Q: What does r2SCAN+SOC give for the (100) tetragonal magnesium ruthenium germanide MgRu2Ge2 surface in I4/mmm (4.2 Å thin film)?
A: The work function is 4.55 eV.

Q: What does DFT-r2SCAN give for Mg2NbIr in F-43m?
A: The formation energy is -0.33 eV/atom.

Q: What does PET-OMat-S (machine-learned potential) give for Au2Zn2Al in Cmc21?
A: The shear modulus (Hill average) is 27.14 GPa, the Young's modulus (Hill average) is 73.07 GPa, the Poisson's ratio (Hill average) is 0.346, the longitudinal speed of sound in a polycrystal is 3.257 km/s, the transverse speed of sound in a polycrystal is 1.581 km/s and the elastic Debye temperature is 206.2 K.

Task: estimate the DFT-PBEsol result for the (10-10) rhombohedral tantalum niobium phosphide Ta2NbP3 surface in R32 (8.2 Å thin film).
Answer: work function 4.17 eV

Q: What does WC give for RuB in P63/mmc (remark: doubtful: it includes the strain energy of another functional's geometry)?
A: The formation energy is -0.26 eV/atom.

Q: What does PBEsol+DMFT give for a 2D form of As1 Mn1 Se4?
A: The largest lasting moment of a d shell in the paramagnet is 2.557 μB and the largest instantaneous moment of a d shell is 2.923 μB.

Q: What does DFT-r2SCAN give for the (010) monoclinic yttrium zirconium nitride YZr5N6 surface in C2/m (9.7 Å thin film)?
A: The work function is 2.61 eV.

Task: estimate the r2SCAN+SOC result for orthorhombic As1 Mg1 Sb1 Si1 in I2_12_12_1.
Answer: volume 26.6 Å³/atom

Q: What does HISS give for the (100) tetragonal Mg1 Si1 Te4 Tl2 surface in I-42m (4.2 Å thin film)?
A: The computed smallest direct gap is 1.538 eV.

Task: estimate the HISS result for the (11-20) surface of Ag3Al in P-6m2 (7.2 Å film).
Answer: density of states within about 0.2 eV of the Fermi level 0.223 states/eV per atom

Q: What does DFT-PBEsol give for the Sn_Al defect in cubic TiMnFeAl intermetallic in F-43m (1 in every 8 substituted)?
A: The density of states within about 0.4 eV of the Fermi level is 0.859 states/eV per atom, the spin polarisation near the Fermi level is -75.74 %, the net spin moment of the cell is 14.76 μB and the largest spin moment on one atom is 1.548 μB.

Q: What does DFT-r2SCAN give for a (101)-oriented surface of tetragonal CaAg4Zn2 intermetallic in I4/mmm (12.5 Å thin film)?
A: The work function is 4.17 eV.

Task: estimate the DFT-HSE06 result for a (100)-oriented film of Mg2Ag2In intermetallic (thickness t ≈ 8 Å (ordered-cell indices), Cu substitution at the outermost Ag sites).
Answer: computed band gap 0.00 eV

Task: estimate the DFT-r2SCAN result for a (101)-oriented film of Fe2Co2Pd intermetallic (thickness t ≈ 11 Å (ordered-cell indices), Mn substitution at the outermost Co sites).
Answer: work function 3.90 eV

Q: What does DFT-PBEsol give for the Al_In defect (4-fold site) in orthorhombic Ba2In2O5 (1 in every 8 substituted)?
A: The substitution energy is -3.80 eV.

Q: What does DFT-r2SCAN give for tetragonal Pt8Ga intermetallic in I4/mmm?
A: The density of states within about 0.4 eV of the Fermi level is 0.904 states/eV per atom.

Q: What does DFT-HSE06 give for the (0001) surface of hcp Ca in P63/mmc (19.2 Å film)?
A: The work function is 3.08 eV.
When Ca (Fm-3m) is measured, the work function is 2.76 eV (mean of literature values).

Q: What does DFT-HSE06 give for a neutral Au-on-Ge antisite in Ca3AuIn3Ge2 in P31m (27-atom cell, from the pure elements) (remark: doubtful: it includes the strain energy of another functional's geometry)?
A: The formation energy is -0.30 eV.

Task: estimate the r2SCAN+SOC result for the Ca_Sr defect (site 1 of 2) in orthorhombic Sr2Cu intermetallic in Pnma (1 in every 16 substituted).
Answer: density of states within about 0.4 eV of the Fermi level 0.811 states/eV per atom

Task: estimate the MACE-MPA-0 (machine-learned potential) result for the neutral Si_Mg defect in tetragonal magnesium iridium silicide Mg2IrSi2 in P4/mbm (40-atom host supercell, chemical potentials taken from the elemental phases).
Answer: formation energy 0.36 eV

Task: estimate the DFT-r2SCAN result for the Zr_Zn defect in wurtzite ZnS (1 in every 18 substituted).
Answer: substitution energy 1.00 eV

Q: What does DFT-r2SCAN give for hexagonal ordered Cu6In0.5Ga0.5Sn in P-6m2 (remark: doubtful: the k-mesh, or the interpolation on it, may be too coarse)?
A: The lattice constant a is 5.390 Å and the lattice constant c is 8.612 Å.

Q: What does DFT-HSE06 give for YSc4In2N7 in C2/m?
A: The computed widest gap near the Fermi level is 1.938 eV and the computed gap between filled and empty levels is 1.938 eV.

Q: What does DFT-HSE06 give for CrSeI in Pmmn?
A: The largest spin moment on one atom is 3.138 μB.